Calculated properties

crystal  system  theory  remark  result
elementary step SiH2F* → SiH2* + F* on Si-terminated MoSi2(10-11) (hexagonal phase)  -  optB88-vdW//rev-vdW-DF2  not checked against measurements; the surface itself rearranges; a pose with a barely broken bond is lower  reaction energy for separately adsorbed reactants and products -0.14 eV
reaction CH2C(O)CHCHCHCH* + O* → CH2C(O)CHCCHCH* + OH* on the Rh(111) surface  -  optB88-vdW//rev-vdW-DF2  not checked against measurements  reaction energy for separately adsorbed reactants and products 0.29 eV
ZrO2 in non-crystalline form  reaction Zr-O + HCl → Zr-Cl + H-O of one molecule with one Zr-O bond, for one 2 Å Zr–O bond chosen for its low-energy transition state, attacked Zr coordinated by 6 O, leaving O by 2 Zr, Zr–O–Zr angle 146°  r2SCAN+rVV10  this method missed its lab check on reaction energies; a learned potential made the glass; other bonds change too; the search is unsure in glasses with a metal; the molecule falls apart with next to no barrier; the attacked bond doesn't fully break  reaction energy relative to the gas-phase molecule and the pristine glass (negative = exothermic) -0.49 eV
OH-terminated amorphous SiO2 (4.1 OH nm⁻²)  reaction O-H* + AlMe2(OiPr) → O-AlMe(OiPr)* + CH4 (AlMe2(OiPr) = isopropoxodimethylaluminium) at a full inhibitor layer of acetic acid (bound by AcOH + OH* → C2H3O2* + H2O; 3.4 per nm²), supercell area of 1.45 nm²  r2SCAN+rVV10  not checked against measurements; one patch of a glass that a learned potential made; the separated products may be too high; the slab has a lower form  overall reaction energy, separated reactants to separated products -2.46 eV
bare (0001) face of ruthenium  reaction [C5H7O2]* + Ru(cymene)(chd) → [C5H7O2]Ru(cymene)* + chd (Ru(cymene)(chd) = (1,3-cyclohexadiene)(p-cymene)ruthenium) at a full inhibitor layer of acetylacetone (enol) (bound by Hacac → C5H7O2* + ½ H2; 2.5 per nm²), supercell area of 1.57 nm²  rev-vdW-DF2//r2SCAN+rVV10  not checked against measurements; other bonds change too  overall reaction energy, separated reactants to separated products 2.27 eV
CCC(C)O* → CCO* + C2* on Mo(321)  -  r2SCAN+rVV10//rev-vdW-DF2  not checked against measurements  reaction energy for separately adsorbed reactants and products -0.58 eV
amorphous TiO2 with 4.1 OH per nm²  reaction O-H* + MoO2Br2 → O-MoO2Br* + HBr, 1.46 nm² cell  HSE06-D3(BJ)//r2SCAN+rVV10  not checked against measurements; one patch of a glass that a learned potential made  energy of the adsorbed products relative to the separated reactants -1.26 eV; overall reaction energy, separated reactants to separated products -0.76 eV; energy cost of desorbing the volatile by-product 0.51 eV
hydrogen-passivated (2×1) reconstruction of the silicon (001) surface, outside the reaction site  reaction SiH2CH3* + H* → SiH2* + CH4(g) (elimination from an adsorbed fragment; the group's CH3 leaves with the other site's H) at neighbouring atoms of two dimers in one row (Si-SiH2CH3 and Si-H), surface supercell of 2.36 nm²  HSE06-D3(BJ)//r2SCAN+rVV10  not checked against measurements  overall reaction energy to separated products, best site found 1.02 eV
OH-terminated amorphous HfO2 (6.7 OH nm⁻²)  reaction Hf(NEtMe)4 → HfC12H32N4(H)* (in which the surface's O-H bond parts, with what it took from the surface in brackets; Hf(NEtMe)4 = tetrakis(ethylmethylamido)hafnium) at a full inhibitor layer of butylphosphonic acid (bound by BuPO3H2 + OH* → PC4H10O3* + H2O; 3.3 per nm²), less one molecule per cell,, supercell area of 1.19 nm²  HSE06-D3(BJ)//r2SCAN+rVV10  not checked against measurements; one patch of a glass that a learned potential made  energy of the adsorbed products relative to the separated reactants -1.91 eV
reaction Ni(CH2CHCH2)(Cp)* + O* → Ni(CH2CHCH)(Cp)* + OH* on Ni(111)  -  rev-vdW-DF2  this method puts whole depositions too far uphill  reaction energy for separately adsorbed reactants and products -1.38 eV
the reaction Ti(N(CH3)2)4* + H* → Ti(N(CH3)2)3* + HN(CH3)2* on Al-terminated Al3Ti(110)  -  RPBE//rev-vdW-DF2  this method puts whole depositions too far uphill  reaction energy for separately adsorbed reactants and products -1.58 eV
SiHI3* → SiI3* + H* on Ru/Si-terminated RuSi(110) with the CsCl structure  -  r2SCAN+rVV10//rev-vdW-DF2  not checked against measurements  reaction energy for separately adsorbed reactants and products -1.51 eV